Computed values

Calculations on Mo(C6H6)(CO)3 adsorbed on Mo(110) with detailed balance with unit sticking on RPBE//rev-vdW-DF2 (remark: the same calculation in rev-vdW-DF2 missed its lab check on binding energies) yield a log10 k_des (s⁻¹) at 200 °C of -8.2, a log10 k_des (s⁻¹) at 300 °C of -3.2 and a log10 k_des (s⁻¹) at 400 °C of 0.3.

With detailed balance with unit sticking on r2SCAN+rVV10//rev-vdW-DF2, we obtain for CpH adsorbed on Ru/Si-terminated CsCl-type RuSi(110) (remark: the same calculation in rev-vdW-DF2 missed its lab check on binding energies) a log10 k_des (s⁻¹) at 200 °C of 2.7, a log10 k_des (s⁻¹) at 300 °C of 5.4 and a log10 k_des (s⁻¹) at 400 °C of 7.2.

Calculations on the HCN/HfSi(210) adsorption system (Si-terminated surface, crystal axes chosen so that b < c < a) with detailed balance with unit sticking on RPBE//rev-vdW-DF2 (remark: the same calculation in rev-vdW-DF2 missed its lab check on binding energies) yield a log10 k_des (s⁻¹) at 200 °C of 7.3, a log10 k_des (s⁻¹) at 300 °C of 9.0 and a log10 k_des (s⁻¹) at 400 °C of 10.2.

Calculations on AlBrI2 adsorbate on Al3Ta(110), Al-terminated with detailed balance with unit sticking on RPBE//rev-vdW-DF2 (remark: the same calculation in rev-vdW-DF2 missed its lab check on binding energies) yield a log10 k_des (s⁻¹) at 200 °C of 1.7, a log10 k_des (s⁻¹) at 300 °C of 4.5 and a log10 k_des (s⁻¹) at 400 °C of 6.3.

Calculations on NH3 adsorbed on Ni/Si-terminated NiSi(111) with detailed balance with unit sticking on RPBE//rev-vdW-DF2 (remark: the same calculation in rev-vdW-DF2 missed its lab check on binding energies) yield a log10 k_des (s⁻¹) at 200 °C of 8.9, a log10 k_des (s⁻¹) at 300 °C of 10.0 and a log10 k_des (s⁻¹) at 400 °C of 10.8.

Calculations on AlH3(N(CH3)3)/Co(0001) with detailed balance with unit sticking on r2SCAN+rVV10//rev-vdW-DF2 (remark: the same calculation in rev-vdW-DF2 missed its lab check on binding energies) yield a log10 k_des (s⁻¹) at 200 °C of -14.7, a log10 k_des (s⁻¹) at 300 °C of -9.1 and a log10 k_des (s⁻¹) at 400 °C of -5.3.

Calculations on Co(acac)3 adsorbed on Al/Co-terminated CoAl(110) (acac: acetylacetonate) with detailed balance with unit sticking on r2SCAN+rVV10//rev-vdW-DF2 (remark: the same calculation in rev-vdW-DF2 missed its lab check on binding energies; the slab's lower magnetic state isn't used) yield a log10 k_des (s⁻¹) at 200 °C of -7.7, a log10 k_des (s⁻¹) at 300 °C of -2.3 and a log10 k_des (s⁻¹) at 400 °C of 1.3.

Calculations on cyclic surface species [C(CHCH3)CHCHCHCH] on the Al termination of RuAl(100) with detailed balance with unit sticking on RPBE//rev-vdW-DF2 (remark: the same calculation in rev-vdW-DF2 missed its lab check on binding energies) yield a log10 k_des (s⁻¹) at 200 °C of 3.9, a log10 k_des (s⁻¹) at 300 °C of 6.5 and a log10 k_des (s⁻¹) at 400 °C of 8.2.

With detailed balance with unit sticking on optB88-vdW//rev-vdW-DF2, we obtain for CH3CHCH2 adsorbed on Ru(10-11) (remark: the same calculation in rev-vdW-DF2 missed its lab check on binding energies) a log10 k_des (s⁻¹) at 200 °C of 1.3, a log10 k_des (s⁻¹) at 300 °C of 4.1 and a log10 k_des (s⁻¹) at 400 °C of 6.1.

Calculations on the MoCl4 adsorbate on the mixed molybdenum/nitrogen termination of beta-Mo2N(001) with detailed balance with unit sticking on RPBE//rev-vdW-DF2 (remark: the same calculation in rev-vdW-DF2 missed its lab check on binding energies) yield a log10 k_des (s⁻¹) at 200 °C of -20.9, a log10 k_des (s⁻¹) at 300 °C of -14.0 and a log10 k_des (s⁻¹) at 400 °C of -9.2.

With detailed balance with unit sticking on r2SCAN+rVV10//rev-vdW-DF2, we obtain for SiH3I adsorbed on Si-terminated tetragonal WSi2(112) (remark: the same calculation in rev-vdW-DF2 missed its lab check on binding energies) a log10 k_des (s⁻¹) at 200 °C of 10.6, a log10 k_des (s⁻¹) at 300 °C of 11.3 and a log10 k_des (s⁻¹) at 400 °C of 11.8.

With detailed balance with unit sticking on optB88-vdW//rev-vdW-DF2, we obtain for AlCl3 on Rh(111) (remark: the same calculation in rev-vdW-DF2 missed its lab check on binding energies; some starts fell apart, so it may be short-lived) a log10 k_des (s⁻¹) at 200 °C of -5.6, a log10 k_des (s⁻¹) at 300 °C of -1.9 and a log10 k_des (s⁻¹) at 400 °C of 0.7.

Calculations on CH3NH2 adsorbed on the Al/Rh-terminated RhAl(110) surface with detailed balance with unit sticking on RPBE//rev-vdW-DF2 (remark: the same calculation in rev-vdW-DF2 missed its lab check on binding energies) yield a log10 k_des (s⁻¹) at 200 °C of 12.2, a log10 k_des (s⁻¹) at 300 °C of 12.9 and a log10 k_des (s⁻¹) at 400 °C of 13.3.

With detailed balance with unit sticking on optB88-vdW//rev-vdW-DF2, we obtain for N2H4 adsorbed on W(110) (remark: the same calculation in rev-vdW-DF2 missed its lab check on binding energies) a log10 k_des (s⁻¹) at 200 °C of -1.1, a log10 k_des (s⁻¹) at 300 °C of 2.0 and a log10 k_des (s⁻¹) at 400 °C of 4.2.

With detailed balance with unit sticking on r2SCAN+rVV10//rev-vdW-DF2, we obtain for bromine adatom on the (100) face of TiN with both nitrogen and titanium in the terminating layer (remark: the same calculation in rev-vdW-DF2 missed its lab check on binding energies) a log10 k_des (s⁻¹) at 200 °C of -25.8, a log10 k_des (s⁻¹) at 300 °C of -18.9 and a log10 k_des (s⁻¹) at 400 °C of -14.1.

With detailed balance with unit sticking on rev-vdW-DF2, we obtain for NiCl2 adsorbed on Ni-terminated δ-Ni2Si(100) (axes b < a < c) (remark: this method missed its lab check on binding energies) a log10 k_des (s⁻¹) at 200 °C of -23.6, a log10 k_des (s⁻¹) at 300 °C of -16.5 and a log10 k_des (s⁻¹) at 400 °C of -11.6.

Calculations on O3 on Pt(111) with detailed balance with unit sticking on optB88-vdW//rev-vdW-DF2 (remark: the same calculation in rev-vdW-DF2 missed its lab check on binding energies) yield a log10 k_des (s⁻¹) at 200 °C of -3.4, a log10 k_des (s⁻¹) at 300 °C of 0.1 and a log10 k_des (s⁻¹) at 400 °C of 2.5.

With detailed balance with unit sticking on optB88-vdW//rev-vdW-DF2, we obtain for the C6H6/TiSi2(021) adsorption system (C49 phase, Si outermost layer, axes ordered a < c < b) (remark: the same calculation in rev-vdW-DF2 missed its lab check on binding energies) a log10 k_des (s⁻¹) at 200 °C of 9.6, a log10 k_des (s⁻¹) at 300 °C of 10.5 and a log10 k_des (s⁻¹) at 400 °C of 11.1.

With detailed balance with unit sticking on r2SCAN+rVV10//rev-vdW-DF2, we obtain for Br2 on Si-terminated tetragonal MoSi2(112) (remark: the same calculation in rev-vdW-DF2 missed its lab check on binding energies) a log10 k_des (s⁻¹) at 200 °C of -1.0, a log10 k_des (s⁻¹) at 300 °C of 1.7 and a log10 k_des (s⁻¹) at 400 °C of 3.7.

Calculations on cyclo[CH(SiH3)CHCHCHCH] adsorbed on Si-terminated CoSi2(111) with detailed balance with unit sticking on optB88-vdW//rev-vdW-DF2 (remark: the same calculation in rev-vdW-DF2 missed its lab check on binding energies) yield a log10 k_des (s⁻¹) at 200 °C of 10.2, a log10 k_des (s⁻¹) at 300 °C of 11.5 and a log10 k_des (s⁻¹) at 400 °C of 12.5.

With detailed balance with unit sticking on optB88-vdW//rev-vdW-DF2, we obtain for NO adsorbate on NbSi2(10-12), Si-terminated (remark: the same calculation in rev-vdW-DF2 missed its lab check on binding energies; the surface itself rearranges; some starts fell apart, so it may be short-lived) a log10 k_des (s⁻¹) at 200 °C of -13.1, a log10 k_des (s⁻¹) at 300 °C of -7.9 and a log10 k_des (s⁻¹) at 400 °C of -4.2.

Calculations on CH2CNH adsorbed on Cu(111) with detailed balance with unit sticking on optB88-vdW//rev-vdW-DF2 (remark: the same calculation in rev-vdW-DF2 missed its lab check on binding energies) yield a log10 k_des (s⁻¹) at 200 °C of 10.8, a log10 k_des (s⁻¹) at 300 °C of 12.0 and a log10 k_des (s⁻¹) at 400 °C of 12.8.

Calculations on HMe-amd adsorbed on Al-terminated θ-CuAl2(001) (HMe-amd: N,N'-dimethylacetamidine) with detailed balance with unit sticking on r2SCAN+rVV10//rev-vdW-DF2 (remark: the same calculation in rev-vdW-DF2 missed its lab check on binding energies) yield a log10 k_des (s⁻¹) at 200 °C of -4.1, a log10 k_des (s⁻¹) at 300 °C of 0.1 and a log10 k_des (s⁻¹) at 400 °C of 3.0.

Calculations on Ir(hfac)(CO)2 adsorbed on Ir(211) (hfac: hexafluoroacetylacetonate) with detailed balance with unit sticking on optB88-vdW//rev-vdW-DF2 (remark: the same calculation in rev-vdW-DF2 missed its lab check on binding energies; some starts fell apart, so it may be short-lived) yield a log10 k_des (s⁻¹) at 200 °C of -25.7, a log10 k_des (s⁻¹) at 300 °C of -18.0 and a log10 k_des (s⁻¹) at 400 °C of -12.7.